Calculated properties

Compound & Space group & Case & measured & Method & Remark & Result \\
\hline
HfMoBe$_4$(111) surface & F$\bar{4}$3m & slab: large & - & RPBE & - & RPBE adsorption energy of H -0.87 eV; RPBE adsorption energy of S -3.01 eV; RPBE adsorption energy difference E$_{ads}$(H) − E$_{ads}$(S) 2.14 eV \\
Sr3IrZn3 & C2/m & - & - & r2SCAN+rVV10 & - & incompressibility 38 GPa \\
Ga2TeS2 & I41md & - & - & DD-RSH-CAM with spin-orbit coupling & - & calculated energy gap 3.4 eV \\
K$_2$CuF$_4$ & Cmce & - & K2CuF4 (tetragonal): density 3.31 g/cm³ (298 K, X-ray density) & r2SCAN+U+rVV10 & - & density 3.41 g/cm³; formation energy with respect to competing phases -5 meV/atom \\
CaAl$_2$S$_4$ & P$\bar{3}$m1 & - & - & r2SCAN+rVV10 & - & exfoliation energy 15.1 meV/Å²; E$_{exf}$ (no vdW term) 3.19 meV/Å² \\
Zn$_2$SiO$_4$ phase II(101) surface & - & - & - & r2SCAN+rVV10 & - & specific surface energy 1.3 J m-2 \\
ilmenite-type LiAsO$_3$ & - & start: r²SCAN & - & GW (G0W0@r2SCAN) & - & calculated energy gap 6.9 eV \\
MnCo$_5$Al$_6$(110) surface & Cmmm & - & - & r2SCAN meta-GGA & - & work function 4.2 eV \\
double perovskite Sr$_2$CoNbO$_6$(311) surface & Fm$\bar{3}$m & treated as non-magnetic & - & r2SCAN+U & - & specific surface energy 1.6 J m-2 \\
LiCr2B6 & P6/mmm & - & - & r2SCAN meta-GGA & - & net magnetization 0.0 Bohr magnetons per atom \\
Tm$_2$MoO$_6$ & C2/c & - & - & HSE06 hybrid DFT & 4f levels left out & calculated energy gap 3.3 eV \\
Ta$_4$Nb$_2$W$_3$(110) surface & I4/mmm & slab: large & - & RPBE & - & ΔE$_{ads}$(CO) at the RPBE level -2.05 eV \\